[rev-vdW-DF2] interstitial oxygen just below the Si/Ti-terminated (210) surface of TiSi, axes b < c < a, the most weakly bound atom of an adsorbed layer of 5.1 O atoms/nm² (5 per cell), with the others left on the surface, most stable site up to 2.15 Å deep: vertical offset of O above the highest atoms of the clean substrate = -1.58 Å, O–Ti nearest-neighbour distance = 1.98 Å, O–Si nearest-neighbour distance = 2.41 Å, nearest-neighbor O–O distance between this atom and the rest of the layer = 3.79 Å, atoms-in-molecules (AIM) charge of oxygen = -1.30 e
[harmonic transition-state theory on optB88-vdW//rev-vdW-DF2] adsorbed (CH3)2NNH2 splitting into adsorbed N(CH3)2 and NH2 on Ir(111) predosed with 1.9 (Cp) per nm², surface cell area 1.61 nm² (remark: the same calculation in rev-vdW-DF2 missed its lab check on clean surfaces' barriers; the layer has a lower arrangement that the search missed; any barrier to entering the layer is left out; may be too fast, as any rise to the separated fragments isn't counted): log10 of the unblocked reaction probability per gas-surface encounter at 300 °C (no blocking by the layer) = 0.0